Computed values

Q: What does r2SCAN give for CsFe4Sb12 in Im-3?
A: The max. atomic moment is 1.86 μ_B, the saturation magnetization is 0.00 T, the magnitude of the spin polarisation of the Fermi-level density of states is 0.0 % and the magnetic energy difference ΔE = E_other − E_FM (lowest-energy other order) is -123 meV per magnetic atom.